* vacant O site near the junction of GeO2 with the (001) surface of Ge, a-GeO2 side, 0.4 Å from interface 1, site with 2 Ge nearest neighbors: hybrid DFT (HSE06) (remark: one site in one model; one charge is only metastable; this method missed its lab check; includes rebonding) ε_vert(+1→0) − EV(Ge) 0.57 eV, energy gained by relaxing the defect in charge state 0 from the geometry of charge state +1 0.99 eV, ΔQ between the relaxed geometries of charge states +1 and 0 21.6 amu^½ Å
* amorphous InZnO_x (In/Zn = 2/1), O atom (bonded to 3 In and 1 Zn; 3.46 Å from the defect) at an O vacancy with one H 3.3 Å away (charge -1; as H on metal; the missing O was bonded to 3 In and 1 Zn; the metals nearest to the vacant site are In at 1.8 Å, In at 1.9 Å, In at 2.0 Å, In at 3.4 Å and In at 3.5 Å): HSE06 on r2SCAN geometries (remark: such values missed their lab check; a learned potential made the glass; metals trap two of the electrons, and in HSE06 such forms are almost never as stable as charge +1) ¹⁷O C_Q 2.41 MHz
* (110) CuCl, ligand transfer Cl* + Al(CH3)3 → CH3* + AlCl(CH3)2, which hands CH3 to a top Cu atom (originally bonded to 3 Cl), A = 1.60 nm² per surface cell: HSE06-D3(BJ)//r2SCAN+rVV10 (remark: not checked against measurements; the product has a lower form; the whole slab distorted, so it may not be the real surface) ΔEr from the lowest-energy bound state found to the separated products 1.92 eV
* amorphous In-Ga-Zn oxide (In:Ga:Zn = 3:2:1), In atom (neighbours O at 2.11, 2.20, 2.21, 2.25 and 2.40 Å; H at 1.85 Å; nearest metal Ga at 3.16 Å; 1.85 Å from the defect) at interstitial H (charge -1; as H on metal; nearest metals In at 1.8 Å, In at 1.9 Å, In at 2.7 Å, In at 3.0 Å and Zn at 3.2 Å): LAK ΔSCF on r2SCAN geometries (remark: not checked against measurements; a learned potential made the glass; usually not the lowest form at this charge; without the cell's charged background, about 0.2 eV higher per unit of positive charge) indium 3d core-level binding energy minus its mean value in the film without defects -0.18 eV
* monoclinic HfO2 (P2_1/c), Sc_{Hf}-W_{Hf} complex, charge +2, spin 1/2, about C1 symmetry, nucleus: W with 7 O at 1.85 to 2.25 Å, part of the defect, 3.66 Å from the atom with the most spin: hybrid DFT (HSE06) (remark: transition-metal guests' couplings missed their lab check; the isotropic part lacks core polarization; in a test radical the isotropic part was over 25% off the all-electron value) b(¹⁸³W) (hyperfine tensor with A∥ = a + 2b) 0.12 MHz
* gadolinium-doped tetragonal HfO2 (space group P42/nmc) with Gd on 6.25% of its cation sites and compensating vacancies on 1.56% of its O sites, on a (001) polar-phase template at -1% epitaxial strain, in its own energetically favored orientation, one Hf30Gd2O63 quasirandom configuration: r2SCAN+rVV10 (remark: the tetragonal cell is distorted, and is tetragonal only on average) V/N_cation 33.13 Å³
* V_Si close to the interface between nitrided SiO2 and the polar faces of 4H-SiC, 6.4 Å into the 4H-SiC from interface 2, the C face, (000-1), of 4H-SiC against nitrided SiO2, at a site bonded to 4 C: hybrid DFT (HSE06) (remark: one site in one model; shallow levels aren't counted; the defect moves or rebonds away from this site) thermodynamically stable charge state with EF at the 4H-SiC valence band maximum 2 e, thermodynamically stable charge state with the Fermi level at the 4H-SiC CBM -3 e
* Al at the Ru(0001)/Si-terminated 3C-SiC(111) coincidence interface, interfacial solute density of one atom per 0.76 nm², 4:3 surface cells in coincidence at 30°, SiC side strained by 1.4% and 1.4%: RPBE (remark: the same calculation in r2SCAN missed its lab check; an idealized interface, with no sites tried inside the SiC; a lower, rearranged form on a fracture surface isn't counted) free-surface minus interface segregation energy per solute atom (Rice-Wang, negative = embrittling), with the solute on the Ru fracture surface -0.36 eV
* bare anatase TiO2(101), surface Ti atom (bonded to 5 O, and to Cl of the adsorbate; 0.7 Å below the adsorbate-free surface's top heavy atom; one of 2 alike) beside intact adsorbed TaCl5, coverage 0.86 per nm²: HSE06 ΔSCF on r2SCAN+rVV10 geometries (remark: its lab check passed, but had no case like this; less sure, as electrons probably drifted into a level that the hole pulls down; less sure for a transition metal in a compound) Ti 2p3/2 binding energy shift relative to the substrate peak -0.13 eV
* bare Rh(111), band of the rock of CH3 bonded to N (the 2nd highest in wavenumber of 3 such; one mode per cell) at the reacting site after the step SiMe3(NMe2) → SiMe3* + NMe2*, 1.0 nm² cell: r2SCAN+rVV10 (remark: such values missed their lab check in r2SCAN+rVV10; the product may have lower forms) harmonic frequency 1111 cm-1, ω_harm (D in place of H) 908 cm-1
* β-ZrF4(100) with one added ZrF4 unit, ligand transfer F* + TiCl4 → Cl* + TiFCl3, which hands Cl to the added Zr atom (originally bonded to 6 F), 1.54 nm² cell: RPBE//r2SCAN+rVV10 (remark: r2SCAN+rVV10 missed its lab check on barriers; a higher saddle may lie on the way; a lower path may exist; the saddle may be that of another motion) activation barrier from the start of the path 0.25 eV, ΔETS (relative to the separated reactants) 1.07 eV, reverse barrier from the adsorbed products 0.60 eV
* reaction Hf(CH3O)(MeCp)2(CH3)(g) + SiCl4(g) → HfSi(s) + 2 cyclo[C(CH2)CHCHCHCH](g) + CO(g) + CH4(g) + 4 HCl(g): rev-vdW-DF2 (remark: this method missed its lab check, putting depositions too far uphill) ΔE_elec of reaction 8.48 eV, reaction Gibbs energy at 200 °C with all gaseous species at partial pressures of 1 bar 3.74 eV, reaction Gibbs energy at 300 °C with all gaseous species at partial pressures of 1 bar 2.89 eV, reaction Gibbs energy at 400 °C with all gaseous species at partial pressures of 1 bar 2.03 eV